DFT results

Compound	Space group	System	Method	Remark	Result
BaLuCuFeO5	P4mm	-	HSE06	not the ground state	highest spin moment of any atom 4.141 Bohr magnetons
NpH3	P-3m1	+2.4% biaxial strain in the (0001) plane	HSE06	doubtful: the result may have an error that comes from the set-up or the analysis	highest spin moment of any atom 2.872 Bohr magnetons
GdVO4	I41/amd	-2.4% uniaxial strain along [001]	PBEsol	-	highest spin moment of any atom 6.783 Bohr magnetons; ΔE vs. the undeformed cell 6.961 meV/atom; σ (uniaxial, tension positive) -6.797 GPa
BiNi2GaO6	R3	-2.4% biaxial strain in the (11-20) plane	r2SCAN	-	highest spin moment of any atom 1.505 Bohr magnetons; ΔE vs. the undeformed cell 10.19 meV/atom; mean in-plane stress σ_∥ (positive = tensile) -6.620 GPa